Simulation summary

With RPBE//rev-vdW-DF2, we obtain for the reaction SiCH3* + H* → CH4* + Si* on Ru/Si-terminated CsCl-type RuSi(110) (remark: not checked against measurements) a reaction energy (each species adsorbed separately) of 0.35 eV. Calculations on the dissociation of adsorbed CH$_{3}$CHC into adsorbed CH$_{2}$CHC and H on Ru(0001) with r²SCAN+rVV10//rev-vdW-DF2 (remark: not checked against measurements) yield a reaction energy (each species adsorbed separately) of -0.31 eV. Calculations on Mo(HCl)NCl4* → MoNCl4* + HCl* on the Mo/N-terminated β-Mo2N(001) surface with optB88-vdW//rev-vdW-DF2 (remark: this method puts whole depositions too far uphill) yield a reaction energy (each species adsorbed separately) of -0.32 eV. Calculations on the reaction HfCl4 → HfCl3* + Cl* at a full inhibitor layer of thiophene (bound by thiophene → C4H4S*; 2.7 per nm²), less one molecule per cell, on bare W(110) slab (1.48 nm² periodic slab model) with r²SCAN+rVV10 (remark: not checked against measurements) yield a reaction energy (from the separated reactants to the adsorbed products) of -2.17 eV. With r²SCAN+rVV10//rev-vdW-DF2, we obtain for the dissociation of adsorbed RhCl(CO) into adsorbed Rh(CO) and Cl on Rh(211) (remark: this method puts whole depositions too far uphill; the slab's lower magnetic state isn't used) a reaction energy (each species adsorbed separately) of -0.11 eV. With r²SCAN+rVV10//rev-vdW-DF2, we obtain for the reaction cyclo[CH(SiH)CHCHCHCH]* → cyclo[CH(Si)CHCHCHCH]* + H* on Si-terminated TaSi$_{2}$(10$\bar{1}$2) (remark: not checked against measurements) a reaction energy (each species adsorbed separately) of -0.27 eV. With HSE06-D3(BJ)//r²SCAN+rVV10, we obtain for the reaction O-H* + CoCp(CO)2 → O-Co(CO)2* + CpH (CoCp(CO)2 = dicarbonyl(cyclopentadienyl)cobalt) on methylated amorphous SiO$_{2}$ as a model for SiOCH, with 2.8 Si–CH$_{3}$ nm⁻² and 1.4 OH nm⁻² (1.45 nm² periodic slab model) (remark: not checked against measurements; one patch of a glass that a learned potential made; the slab may have a lower form) a reaction energy (from the separated reactants to the adsorbed products) of 0.67 eV. Calculations on the etch step (*Si)2SiCl2 + HCl(g) → (*Si)SiCl3 + *SiH (HCl breaking the Si-Si back bond; once the site has reacted with 1 HCl) on Si(100)-(2×1), with one H on each dimer atom (1.18 nm² cell) with rev-vdW-DF2//r²SCAN+rVV10 (remark: not checked against measurements; other bonds change too) yield a reaction energy (from the separated reactants to the product) of 0.87 eV. With r²SCAN+rVV10, we obtain for the reaction Mo(PhEt)2 → Mo(PhEt)* + PhEt (Mo(PhEt)2 = bis(ethylbenzene)molybdenum) on hydroxylated monoclinic ZrO$_{2}$ ($\bar{1}$11) surface with a bridging OH density of 4.5 nm⁻² (1.33 nm² periodic slab model) (remark: not checked against measurements) a reaction energy (from the separated reactants to the separated products) of -0.11 eV. With optB88-vdW//rev-vdW-DF2, we obtain for the reaction MoHCp(CO)3* + H* → MoH(CO)3* + CpH* on Mo(110) (remark: this method puts whole depositions too far uphill) a reaction energy (each species adsorbed separately) of 0.58 eV. Calculations on the dissociation of adsorbed CHNH into adsorbed CNH and H on Cu(111) with rev-vdW-DF2 (remark: not checked against measurements) yield a reaction energy (each species adsorbed separately) of 0.13 eV. Calculations on the etch step SF4(g) → F (on 1 Hf) + F (on 2 Hf) + SF2 (on 1 O) (SF4 breaking its S-F bond) on clean (001) facet of m-HfO$_{2}$ (in-plane supercell area: 1.06 nm2) with rev-vdW-DF2//r²SCAN+rVV10 (remark: not checked against measurements; the surface is metastable, as it has a lower form) yield a reaction energy (from the separated reactants to the product) of -4.42 eV.